First-principles data

Crystal & Case & Functional & Remark & Ionisation energy (from the bulk band edge, face with the higher vacuum level) [eV] & Ionisation energy (from the bulk band edge, face with the lower vacuum level) [eV] \\
\hline
free-standing ZrO2 slab (parent phase: monoclinic P21/c, orientation: (100), cation layers: 5) & bare & r2SCAN+rVV10 & the same calculation in HSE06 missed its lab check; the k-mesh can miss a band edge & 7.78 & 7.51 \\